{"compound": "a shorted capacitor of polar (Pca21) Hf0.5Zr0.5O2 (001) between Mo(110) electrodes", "system": "8 cation planes thick, ordered alloy, bcc Mo strained to fit the film, abrupt single-domain model, polarization counted from cubic fluorite, polarized from bottom to top, with one added O atom between cation planes 2 and 3 from the bottom, one per 79 Å², neutral cell, planes counted from the interface that the polarization points away from", "method": "r2SCAN+rVV10", "remark": "not checked against measurements", "Fermi-level-referenced band shift from the defect at cation plane 1 [eV]": -0.06, "Fermi-level-referenced band shift from the defect at cation plane 2 [eV]": -0.20, "Fermi-level-referenced band shift from the defect at cation plane 3 [eV]": -0.15, "Fermi-level-referenced band shift from the defect at cation plane 4 [eV]": -0.07, "Fermi-level-referenced band shift from the defect at cation plane 5 [eV]": -0.04, "Fermi-level-referenced band shift from the defect at cation plane 6 [eV]": -0.03}
{"compound": "w-AlN(0001) parallel-plate capacitor (CoAl(110) plates, shorted, V = 0)", "system": "8 cation planes thick, CsCl-type CoAl strained to fit the film, abrupt single-domain model, polarized from bottom to top, with one N vacancy in the outermost layer at the bottom interface, one per 42 Å², neutral cell, planes counted from the interface that the polarization points away from", "method": "r2SCAN+rVV10", "remark": "not checked against measurements", "Fermi-level-referenced band shift from the defect at cation plane 1 [eV]": -0.44, "Fermi-level-referenced band shift from the defect at cation plane 2 [eV]": -0.30, "Fermi-level-referenced band shift from the defect at cation plane 3 [eV]": -0.24, "Fermi-level-referenced band shift from the defect at cation plane 4 [eV]": -0.20, "Fermi-level-referenced band shift from the defect at cation plane 5 [eV]": -0.15, "Fermi-level-referenced band shift from the defect at cation plane 6 [eV]": -0.11}
{"compound": "shorted metal-ferroelectric-metal structure of Pca2_1 Hf0.5Zr0.5O2(001) with Ta-terminated TaC(111) as top and bottom electrodes", "system": "8 cation planes thick, ordered alloy, rock-salt TaC strained to fit the film, abrupt single-domain model, polarization counted from cubic fluorite, polarized from bottom to top, with one O moved from the film's outermost layer into the electrode at the top interface, one per 79 Å², neutral cell, planes counted from the interface that the polarization points away from", "method": "r2SCAN+rVV10", "remark": "not checked against measurements; an electrode reconstructed; the defect may be spread over several sites", "Fermi-level-referenced band shift from the defect at cation plane 1 [eV]": 0.02, "Fermi-level-referenced band shift from the defect at cation plane 2 [eV]": -0.03, "Fermi-level-referenced band shift from the defect at cation plane 3 [eV]": -0.06, "Fermi-level-referenced band shift from the defect at cation plane 4 [eV]": -0.11, "Fermi-level-referenced band shift from the defect at cation plane 5 [eV]": -0.15, "Fermi-level-referenced band shift from the defect at cation plane 6 [eV]": -0.19}
{"compound": "Pca2_1 Hf0.5Zr0.5O2(111) ferroelectric capacitor with Ir(111) electrodes under short-circuit boundary conditions", "system": "6 cation planes thick, ordered alloy, fcc Ir strained to fit the film, abrupt single-domain model, polarization counted from cubic fluorite, polarized from bottom to top, with one O vacancy just above cation plane 1 from the bottom (by its place in the cubic fluorite), on a site that is threefold in the bulk, one per 45 Å², neutral cell, planes counted from the interface that the polarization points away from", "method": "r2SCAN+rVV10", "remark": "not checked against measurements", "Fermi-level-referenced band shift from the defect at cation plane 1 [eV]": -0.16, "Fermi-level-referenced band shift from the defect at cation plane 2 [eV]": -0.05, "Fermi-level-referenced band shift from the defect at cation plane 3 [eV]": -0.06, "Fermi-level-referenced band shift from the defect at cation plane 4 [eV]": -0.03, "Fermi-level-referenced band shift from the defect at cation plane 5 [eV]": -0.02, "Fermi-level-referenced band shift from the defect at cation plane 6 [eV]": 0.00}